Computed values

stannite-type Cu2GeSe4Zn, Ti substitutional on Ge, substitution level 1/4 by r²SCAN → ΔE_sub -2.26 eV
AgAu2Pd3Sn6 (space group C2/m, #12) by HISS → calculated bandgap 0.00 eV
H4LiNa3Se4 (space group P2, #3) by GGA-PBEsol → calculated bandgap 2.54 eV
CTiV(110) slab (space group I41md, #109), 6.4 Å thick film by vdW-DF-cx (remark: doubtful: it includes the strain energy of another functional's geometry) → specific surface energy 2.58 J m⁻²
Mg2SeTe (space group R3m), Bi substituting for Se, 1 in 16 by GGA-PBEsol → ΔE_sub 3.25 eV
Ba3Ni2O6(101) slab (space group I4/mmm, #139), 3.8 Å thick film by PBEsol+SOC → work function φ 3.80 eV
AlCr4Te8(001) slab (space group F-43m, #216), 5.5 Å thick film by MACE-MPA-0 (machine-learned potential) → specific surface energy 0.20 J m⁻²
Pt2TiZn2 (space group C2/m, #12) by GGA-PBEsol → DOS within ~0.2 eV of EF 0.557 states/eV per atom, G_Hill 48.73 GPa, polycrystalline Young's modulus (Hill) 134.4 GPa, Poisson's ratio νH in the Hill approximation 0.379, longitudinal wave velocity of the polycrystalline aggregate 4.366 km s⁻¹, transverse acoustic velocity vT in polycrystalline form 1.927 km s⁻¹
MoSi4Ti(001) slab (space group C2/m, #12), 14.1 Å thick film by r²SCAN → specific surface energy 1.33 J m⁻²
SrLaGaO4 (space group I4mm), (100) surface, 7.7 Å film by GGA-PBEsol → VBM depth below vacuum 4.63 eV
AsBa2Bi2Mg4Sb (space group Cm, #8) by GGA-PBEsol → volume 31.1 Å3/atom
Au2SnSr3(110) slab (space group P4/mmm, #123), 5.4 Å thick film by r²SCAN → work function φ 2.39 eV
Ga2O7V2 (space group C2/m, #12) by PBEsol+SOC → magnetic moment 0.18 μ_B/atom
BaMg2Si2 (space group I4/mmm, #139), K substitutional on Ba, substitution level 1/5 by GGA-PBEsol → DOS within ~0.4 eV of EF 0.283 states/eV per atom
Be3N2, (10-10)-oriented slab, around 7 angstroms thick, outermost beryllium swapped out for magnesium by HISS → calculated bandgap 2.12 eV
Hg3Se4Sn(100) slab (space group I-42m, #121), 6.3 Å thick film by WC → VBM depth below vacuum 5.22 eV
kagome-staircase Ni3O8V2, Ru substitutional on vanadium, substitution level 1/4 by TM → net spin magnetization integrated over the cell 11 Bohr magnetons, maximum spin magnetic moment on a single atom 1.577 Bohr magnetons
Bi2O2Se(100) slab (space group C2/c, #15), 12.4 Å thick film by GGA-PBEsol → VBM depth below vacuum 4.39 eV [expt.: Bi2O2Se (I4/mmm): ionisation energy = 5.1 eV (n-type, valence band level)]
ReAl12 (space group Im-3), In substituting for Al, 2.08% In by r2SCAN-L → DOS within ~0.4 eV of EF 0.266 states/eV per atom
KB2SbO6 (space group R-3), neutral Li interstitial, 40-atom cell, from the pure elements by HSE (remark: doubtful: it includes the strain energy of another functional's geometry) → E_form 0.11 eV
Cu2LuO2ScSe2 (space group P4mm, #99), neutral H interstitial, 32-atom supercell, referenced to the pure elements by HSE (remark: doubtful: it includes the strain energy of another functional's geometry) → E_form 2.01 eV
O4Pb3Pd (space group I4/mmm, #139) by GGA-PBEsol → volume 15.7 Å3/atom
β-Si2W by HISS+SOC → calculated largest Eg near the Fermi energy 0.491 eV, calculated highest occupied to lowest unoccupied eigenvalue gap 0.491 eV [expt.: Si2W (hexagonal, P6222): band gap = 0.4 eV (film, resistivity vs temperature)]
MgMoTi2, (110)-oriented slab, around 9 Å in thickness, indices relative to the ordered structure's axes by LDA → work function φ 4.45 eV
MgTm (space group Pm-3m, #221) by HSE → calculated bandgap 0.00 eV
Co2HfSc(110) slab (space group P4/mmm, #123), 6.6 Å thick film by r²SCAN → specific surface energy 2.14 J m⁻²
BaLaNO(11-20) slab (space group R3m, #160), 7.5 Å thick film by r²SCAN → VBM depth below vacuum 2.18 eV
BiSn4Te5(110) slab (space group I4/m, #87), 14.1 Å thick film by LDA (remark: doubtful: it includes the strain energy of another functional's geometry) → specific surface energy 0.42 J m⁻²
P5Sb (space group Cm, #8), neutral missing P atom (site 2 of 5), 60-atom simulation cell, Sb-rich chemical potentials by HSE06+D3(BJ) (remark: doubtful: it includes the strain energy of another functional's geometry) → E_form 1.76 eV
Mo5Ta4(110) slab (space group I4/mmm, #139), 13.6 Å thick film by rev-vdW-DF2 (remark: doubtful: it includes the strain energy of another functional's geometry) → specific surface energy 2.98 J m⁻²
V7Al (space group Cmmm), neutral V vacancy (next to 2 Al and 6 V), 32-atom cell by GGA-PBEsol → DOS within ~0.4 eV of EF 1.259 states/eV per atom
F6RaW(11-20) slab (space group R-3m, #166), 11.4 Å thick film by HSE (remark: doubtful: the result may owe much to the strain of another method's geometry) → calculated smallest valence-to-conduction band gap at the same k-point 0.569 eV